Computed values

- the gas-phase dissociation Mo(OEt)⁻ → Mo⁻ + OEt: ωB97M-V//ωB97X-D3(BJ) (remark: not checked against measurements; a structure keeps a stray imaginary mode) fragmentation energy at 0 K 3.13 eV
- thermal ALD of RuSi on Ru/Si-terminated CsCl-type RuSi(110) from Ru(acac)2(CO)2, then SiHCl3, then H2, doses: 10 Pa for 2 s then 100 Pa for 10 s then 100 Pa for 10 s, with 5 s purges, acac: acetylacetonate: a mean-field microkinetic model on rev-vdW-DF2 (worse than guessing on published processes) (remark: this model missed its lab check; the model has no sink for the precursor's carbon, so any that stays limits growth; some by-products' volatility is assumed; saturation is unsure, as dense layers rebuild the surface; no growth of RuSi, with solid SiO2 favoured; that may be false, as this functional puts deposition too far uphill) net Ru atom uptake per ALD cycle at 100 °C 0.00 atoms/nm², net Si atom uptake per ALD cycle at 100 °C 0.00 atoms/nm², net Ru atom uptake per ALD cycle at 200 °C 0.015 atoms/nm², net Si atom uptake per ALD cycle at 200 °C 0.022 atoms/nm²
- wurtzite Al0.83Sc0.17N with Lu on 16.7% of the cation sites, stress-free, one quasi-random Al32Sc8Lu8N48 cell, single domain: HSE06 (remark: not checked against measurements) piezoelectric tensor component e33 2.29 C m⁻², piezoelectric tensor component e31 -0.71 C m⁻², piezoelectric tensor component e15 -0.28 C m⁻², piezoelectric modulus e31,f of a laterally clamped film -2.05 C m⁻²
- monoclinic hafnia (P21/c, #14), O_i–H_i, charge 0, spin 1/2, about C1 symmetry, nucleus: H with 1 O at 0.97 Å and 1 Hf at 2.52 Å, part of the defect, 2.28 Å from the atom with the most spin: PBEsol on HSE06 geometries (remark: this charge is never the stable one) ¹H Fermi contact coupling -16.4 MHz, axial component b of the ¹H hyperfine tensor (with A∥ = a + 2b) 13.8 MHz, atomic spin population (Voronoi partitioning) 0.006 electrons
- Pca2₁ HfO2 with 6.25% Ce on the cation sites, (111) growth plane, -3% biaxial strain, disorder represented by a single quasi-random Hf30Ce2O64 supercell: PBEsol (remark: not checked against measurements) computed band gap E_g (counting any defect levels) 2.21 eV
- oxygen at the symmetric [-111] tilt boundary Σ7 (321) of bcc molybdenum, at interstitial sites, 5.38 atoms nm⁻² of solute: r2SCAN + Landauer transport (remark: this method missed its lab check on pure metals' clean boundaries; may not be converged) added area-specific resistance vs. the undoped boundary 0.334 fΩ m², specific resistance 1.10 fΩ m², average reflection probability R 56.7 %, Landauer–Büttiker conductance per unit area 0.5152 ×10¹⁵ S/m²
- an isolated pair of neutral As and Rh atoms, lowest electronic state found, head-on collision, by centre-of-mass energy: scalar-relativistic ωB97M-V (remark: not checked against measurements) apsis of the collision at 1 eV 1.730 Å, apsis of the collision at 3 eV 1.663 Å, apsis of the collision at 10 eV 1.525 Å, apsis of the collision at 30 eV 1.342 Å, apsis of the collision at 100 eV 1.105 Å, apsis of the collision at 300 eV 0.872 Å
- transition state for B diffusion into Al-terminated RuAl(100), B coverage 1.4 atoms/nm², between the most stable surface site and the most stable subsurface site up to 2.15 Å deep: rev-vdW-DF2 height of the boron atom over the uppermost atoms of the pristine surface -1.57 Å, distance between B and the closest Ru atom 1.92 Å, distance between B and the closest Al atom 1.98 Å, Bader effective charge of B -0.60 e
- a single Pt adatom on monolayer WSe2: HSE06//r2SCAN+rVV10 (remark: the same calculation in r2SCAN+rVV10 missed its lab check on barriers) lowest-barrier direction's hop activation energy 0.543 eV
- gas-phase abstraction Ru(cymene)(chd) + OH → Ru(cyclo[C(C(CH3)2)CHCHC(CH3)CHCH])(chd) + H2O, chd: 1,3-cyclohexadiene, cymene: p-cymene: ωB97M-V//ωB97X-D3(BJ) (remark: this method missed its lab check on transition metals' reaction enthalpies) ΔH_rxn at 298 K -119.2 kJ mol⁻¹, molar Gibbs energy change on reaction at 100 °C and a pressure of 1 bar -128.0 kJ mol⁻¹, molar Gibbs energy change on reaction at 200 °C and a pressure of 1 bar -130.1 kJ mol⁻¹, molar Gibbs energy change on reaction at 300 °C and a pressure of 1 bar -132.3 kJ mol⁻¹, molar Gibbs energy change on reaction at 400 °C and a pressure of 1 bar -134.4 kJ mol⁻¹
- InGaZnO4 (amorphous, bare surface), B atom (bonded to 3 F, and to O of the surface) of intact adsorbed BF3, coverage = 0.86/nm2: r2SCAN ΔSCF on r2SCAN+rVV10 geometries (remark: not checked against measurements; one small patch, and a learned potential made the glass) B 1s CLS relative to B coordinated to 3 F in an isolated BF3 molecule -3.06 eV, initial-state component of the B 1s binding energy shift with respect to B coordinated by 3 F atoms in gaseous BF3 -0.75 eV, B 1s core-level shift minus its initial-state part, relative to B bonded to 3 F in gas-phase BF3 -2.31 eV
- disordered RuO2 layer on Ru(0001), with 3.8 OH per nm² (a model of ruthenium's native oxide), reaction Hf(NMe2)4 → C8H23HfN4* + H* (by C-H scission; Hf(NMe2)4 = tetrakis(dimethylamido)hafnium) at a full inhibitor layer of acetic acid (bound by AcOH + OH* → C2H3O2* + H2O; 3.8 per nm²), 1.57 nm² surface unit cell: optB88-vdW//r2SCAN+rVV10 (remark: not checked against measurements; its electronic state is in doubt; one patch of a glass that a learned potential made) transition-state energy relative to the separated reactants -0.16 eV, activation barrier from the adsorbed state 1.30 eV, change in transition-state energy on inhibition, inhibited minus uninhibited, most favourable site on each surface 1.76 eV
- calcium-doped tetragonal ZrO2 (space group P42/nmc) with Ca on 9.38% of its cation sites and compensating vacancies on 4.69% of its O sites, fully relaxed Zr29Ca3O61 supercell, one special quasi-random structure: LDA (remark: not checked against measurements) pseudocubic short-axis length 5.053 Å, intermediate pseudocubic lattice parameter 5.070 Å, largest of the three pseudocubic cell lengths 5.081 Å
- amorphous multicomponent oxide with In, Ga and Zn cations in a mole ratio of 5:1:3, O atom (bonded to 2 In and 2 Zn; 3.50 Å from the defect) at an O vacancy (charge 0; the missing O was bonded to 2 In, 1 Ga and 1 Zn; nearest metals Ga at 1.7 Å, Zn at 1.7 Å, In at 2.5 Å, In at 3.0 Å and Ga at 3.5 Å): r2SCAN (remark: such values missed their lab check; a learned potential made the glass) ¹⁷O quadrupole coupling constant (C_Q) -0.93 MHz, quadrupole asymmetry parameter η 0.77
- graphene-adsorbed GeH4 (free-standing sheet, no substrate), molecularly adsorbed at 0.77 per nm²: RPBE-D3//r2SCAN+rVV10 (remark: not checked against measurements) adsorption energy (negative if bound) -0.20 eV
- germanium-doped wurtzite ZnO (4.17% of the cation sites) with 4.17% compensating cation vacancies, fully relaxed Zn44Ge2O48 supercell, one special quasi-random structure: r2SCAN+rVV10 mass density ρ 5.614 g/cm³, effective polar phonon wavenumber perpendicular to c 388 1/cm, effective polar phonon frequency parallel to c 349 1/cm